CCC/Ru(10-11)
functional: r2SCAN+rVV10//rev-vdW-DF2
remark: the same calculation in rev-vdW-DF2 missed its lab check
formation energy relative to CH4(g) and H2(g): 4.10 eV

molecule of O2 occupying an interstice of an amorphous InGaZnO4 network quenched at 3 kelvin per picosecond, mean over positions adjacent to cavities, electron chemical potential at the CBM, measured from O2 gas
functional: HISS
remark: a learned potential made the glass; not checked against measurements, and a related check on crystals missed; without dispersion
defect formation energy E^f[X^q] for q = 0: 1.02 eV
defect formation energy E^f[X^q] for q = -1: -0.08 eV
defect formation energy E^f[X^q] for q = -2: -0.94 eV

CCHCHCC/Mo(111)
functional: RPBE//rev-vdW-DF2
remark: the same calculation in rev-vdW-DF2 missed its lab check
formation energy relative to CH4(g) and H2(g): 5.99 eV